Q: What does DFT-PBEsol give for the band of the Si-H stretch of SiH bonded to three Si (2 modes per cell) at the reacting site after the step Cl* + H* → HCl(g) (at two bonded surface atoms (Si-Cl and Ge-H)) on otherwise H-covered Si(110) (1.3 nm² cell) (remark: not checked against measurements; the product may have lower forms)?
A: The infrared intensity (per cell, field normal to the surface) is 18 km/mol.

Task: estimate the r2SCAN on r2SCAN+rVV10 geometries result for 2H-MoSe2 (P63/mmc) with Ta on 2% of the Mo sites (3.2×10²⁰ cm⁻³) (bulk layered crystal, periodic array of neutral dopants, at the undoped r2SCAN+rVV10 lattice, no spin-orbit coupling) (remark: not checked against measurements).
Answer: shift of the valence band edge on doping (aligned at the host's cores) 0.037 eV, spectral weight kept by the valence band edge 96 %, share of the valence band edge on Ta 1.8 %, shift of the conduction band edge on doping (aligned at the host's cores) 0.017 eV, spectral weight kept by the conduction band edge 98 % and share of the conduction band edge on Ta 0.2 %

Task: estimate the DFT-r2SCAN result for a near-interface Si dangling bond with three Si back-bonds at HfO2/Si(001) (0.6 Å into the Si from interface 1, the upper (001) face of Si against HfO2, total charge 0, reaction: Si• + H2O → Si-OH + H) (remark: one path at one site in one model; the released atom ends up bonded, not free; an end point may not be fully relaxed; more than one step, with one saddle converged; not checked against measurements).
Answer: forward barrier 1.46 eV and reverse barrier 1.19 eV

Task: estimate the DFT-r2SCAN result for Pca21-phase HfO2 with aluminum on 6.25% of its cation sites, 1.56% of its O sites vacant to compensate and a further 1.56% vacant without compensation (stress-free, one Hf30Al2O62 SQS, monodomain, 1 = long axis, 3 = polarization direction with fluorite as the nonpolar reference) (remark: not checked against measurements).
Answer: piezoelectric constant e33 -1.41 C/m², piezoelectric constant e31 -2.14 C/m², piezoelectric constant e32 -1.42 C/m², piezoelectric constant e15 -0.51 C/m² and piezoelectric constant e24 0.77 C/m²

Task: estimate the transition-state theory on ωB97M-V//r2SCAN+rVV10 result for the reaction O-H* + Hf(OtBu)4 → O-Hf(OtBu)3* + tBuOH (Hf(OtBu)4 = tetrakis(tert-butoxo)hafnium) at a full inhibitor layer of (dimethylamino)trimethylsilane (bound by SiMe3(NMe2) + H* → SiC3H9* + C2H7N; 2.8 per nm²) on amorphous SiO2 with 4.1 OH/nm² (1.45 nm² supercell, gas pressure 10 Pa) (remark: not checked against measurements; from a constrained structure, not a true saddle; one patch of a glass that a learned potential made; the slab has a lower form; with estimated vibrations).
Answer: log10 of the net rate per site in s⁻¹, ignoring competing reactions (150 °C) -19.9, log10 of the net rate per site in s⁻¹, ignoring competing reactions (250 °C) -17.7 and log10 of the net rate per site in s⁻¹, ignoring competing reactions (350 °C) -16.2

Task: estimate the rev-vdW-DF2 result for Co(CO)(NO)* dissociation into Co(CO)* and NO* on Co(0001) (remark: this method puts whole depositions too far uphill; a ligand is bound by another atom than usual).
Answer: reaction energy (each species adsorbed separately) 0.23 eV

Q: What does PBE0-D3(BJ) on r2SCAN+rVV10 geometries give for the reaction Si-O + HF → Si-F + H-O of one molecule with one Si-O bond in BSG dielectric containing four boron atoms per 15 silicon atoms (represented by Si30B8O72) (one typical bond, r = 1.63 Å, θ(Si–O–Si) = 124°, nearest neighbors of attacked Si: 4 O, of leaving O: 2 Si) (remark: the glass is a bond-switching model; the highest of 2 saddles)?
A: The calculated gap of the cell at Γ (at the transition state) is 8.27 eV.

Task: estimate the HSE06-D3(BJ)//r2SCAN+rVV10 result for the reaction AsH3(g) → AsH2* + H* (dissociative adsorption; AsH2 goes to the Ge atom and H to the Sn atom) at the two atoms of one dimer (bare Ge and bare Sn) on clean germanium (001) surface with a 2×1 reconstruction (cell cross-section 2.56 nm² parallel to the surface) (remark: not checked against measurements).
Answer: adsorption energy before reaction (negative if bound) -1.02 eV and reaction energy (from the separated reactants to the product) -1.49 eV

Task: estimate the rev-vdW-DF2 result for CO/IrSi(011), Si-terminated (axes b < a < c) (1.57 nm² of surface per periodic cell).
Answer: work function (0.6 per nm²) 5.11 eV, mean Bader charge per adsorbate (0.6 per nm²) -0.25 e, work function (2.5 per nm²) 5.21 eV, mean Bader charge per adsorbate (2.5 per nm²) -0.17 e, work function (5.1 per nm²) 5.43 eV and mean Bader charge per adsorbate (5.1 per nm²) -0.17 e

Task: estimate the PBEsol on HSE06 geometries result for the point defect Ti_Zr in monoclinic ZrO2 (q = +2, S = 1, approximate C1 symmetry) (remark: a lower, rearranged state exists).
Answer: net spin on all the O atoms 2.10 electrons, net spin on all the Ti atoms -0.05 electrons and net spin on all the Zr atoms -0.05 electrons

Task: estimate the HSE06 on r2SCAN geometries result for a Zn atom (bonded to 5 O at 2.01 to 2.17 Å) in amorphous In-Ga-Zn oxide (In:Ga:Zn = 5:1:6) (defect-free, quenched sample 4) (remark: such values missed their lab check; a learned potential made the glass).
Answer: quadrupole coupling C_Q of ⁶⁷Zn 17.2 MHz

Q: What does DFT-r2SCAN give for a freestanding [10-10]-oriented nanowire, 0.97 nm in diameter, of hexagonal WC (P-6m2) (36 atoms/cell, cell formula W18C18, 300 K, I ∥ wire axis, site-projected within atomic spheres) (remark: a slightly lower magnetic state may exist)?
A: The share of the ballistic conductance (on the undercoordinated atoms) is 72.0 %.

Q: What does ωB97M(2)//PBE0-D3(BJ) give for the gas-phase reaction Sn(hmds)2 + HF → SnF(hmds) + SiMe3(NHSiMe3) (hmds: bis(trimethylsilyl)amido) (remark: not checked against measurements)?
A: The reaction enthalpy at 298 K is -78.4 kJ/mol.

Task: estimate the one-shot HSE06 on r2SCAN+rVV10 orbitals and geometries result for a free-standing (001) slab of polar orthorhombic (Pca21) HfO2 with 6 cation layers (polarization axis c, 1×2 in-plane supercell with 2 OH⁻ bound to the positively poled face and 2 H⁺ to the negatively poled face, 1 Zr replacing Hf per 52 Å² in the latter's outermost cation layer) (remark: the same calculation in r2SCAN+rVV10 missed its lab check).
Answer: segregation energy from the film's middle (negative if favorable) -0.108 eV per Zr

Task: estimate the r2SCAN+rVV10 with PBEsol's Born charges and ε∞ result for SrTiO3 with the perovskite structure ((111) film clamped to the lattice of SrNbO3, space group Cc, pseudocubic axes a ≤ b ≤ c, single domain at 0 K and fixed strain) (remark: this method missed its lab check; the cell is polar, so this may be a frozen ferroelectric's response; omits the quantum motion that keeps real SrTiO3 non-polar).
Answer: mean static permittivity 87.1, static permittivity normal to the film 60.2, static permittivity along a 56.4, static permittivity along b 102 and static permittivity along c 103

Q: What does PBEsol on HSE06 geometries give for a nearest-neighbor Mg_Al–H_i pair in α-Al2O3 (charge -1, spin 1/2, about C3 symmetry, nucleus: Al with 6 O at 1.86 to 1.98 Å, 3.66 Å from the atom with the most spin, mean of 3 alike) (remark: this charge is never the stable one; the isotropic part lacks core polarization)?
A: The isotropic ²⁷Al hyperfine coupling a is 8.03 MHz and the axial ²⁷Al hyperfine coupling b (A∥ = a + 2b) is 0.76 MHz.

Task: estimate the HSE06 on r2SCAN+rVV10 geometries result for polar orthorhombic Pca2₁ HfO2 with an O vacancy at the 180° domain wall on (010) (same tetragonal distortion in both domains, no polar-layer offset, q = +2, defect at nonpolar parent coordinates (0.25, 0.75, 0.25), 3-coordinate O site, 106 Å² of DW per defect) (remark: not checked against measurements; uncorrected for its images' field, which can attract the wall).
Answer: size of its energy difference between the two domains 0.013 eV

Task: estimate the r2SCAN+rVV10 result for tetragonal P42/nmc HfO2 co-doped with Sc on 6.25% of cation sites and F on 3.12% of anion sites (zero stress, one Hf30Sc2O62F2 special quasirandom structure (SQS)).
Answer: mean Bader charge of Sc 2.13 e, mean Bader charge of Hf 2.74 e, mean Bader charge of O -1.37 e and mean Bader charge of F -0.81 e

Task: estimate the DFT-PBEsol result for the Σ7 (21-30)[0001] symmetric tilt grain boundary in hcp Ti (remark: the same calculation in r2SCAN missed its lab check; a lower structure may exist; may depend on the cell's size; the boundary is a wide layer).
Answer: grain boundary energy 0.517 J/m²

Q: What does DFT (LDA) give for an antiparallel bilayer of MoSe2 on WSe2 sliding from AbA BaB to AbA CbC stacking (sites lettered from the bottom, anions in capitals, strained to a common lattice) (remark: not checked against measurements)?
A: The lattice constant is 3.248 Å, the change in the electrostatic potential step (vacuum above minus below) is 3.2 mV, the switchable 2D polarization (half the magnitude of the change in the vertical dipole per area) is 0.014 pC/m, the sliding barrier (out of AbA BaB stacking) is 38.31 meV per unit cell, the sliding barrier per area (out of AbA BaB stacking) is 4.192 meV/Å² and the sliding barrier (out of AbA CbC stacking) is 2.28 meV per unit cell.

Task: estimate the DD-RSH-CAM result for the point defect Bi_Ga in CuAu-ordered GaAlAs2 (P-4m2) (ordered phase of the alloy).
Answer: zero phonon line (electron capture at charge +1) 1.08 eV, relaxation energy (electron capture at charge +1) 0.16 eV, mean phonon energy (electron capture at charge +1) 30 meV, lower bound on the Huang Rhys factor (electron capture at charge +1) 5.2, classical barrier to nonradiative capture (electron capture at charge +1) 1.36 eV and emission peak if radiative (electron capture at charge +1) 0.93 eV

Task: estimate the r2SCAN+rVV10 result for a surface Si atom (bonded to Si and 4 Ti, and to Ti of the adsorbate; 0.2 Å below the adsorbate-free surface's top heavy atom; one of 2 alike) beside reacted TiCl4 (split into Cl3Ti (on Si and Ti) and Cl (on Ti)) on bare C54-TiSi2(001) (coverage 0.64 per nm²) (remark: the thin slab distorts; the surface is metastable, as it has a lower form; other products may be lower).
Answer: bond length Si-Si 2.41 Å, shortest bond length Si-Ti 2.47 Å, longest bond length Si-Ti 2.78 Å and bond length Si-Ti (to the adsorbate) 2.38 Å

Q: What does DD-RSH-CAM give for the point defect H_As in cubic In3AlAs4 (P-43m) (ordered phase of the alloy) (remark: spin-orbit coupling matters here, and is left out)?
A: The transition level above valence band (+2/0) is 0.45 eV and the transition level below conduction band (+2/0) is 0.70 eV.

Q: What does harmonic transition-state theory on rev-vdW-DF2 give for Ru(CH3)Cl3* dissociation to RuCl3* + CH3* on RuAl(100)-Al (remark: this method missed its lab check on barriers; further bonds break past the saddle)?
A: The log10 of the forward rate constant in s⁻¹ (200 °C) is 1.2, the log10 of the forward rate constant in s⁻¹ (300 °C) is 3.2 and the log10 of the forward rate constant in s⁻¹ (400 °C) is 4.6.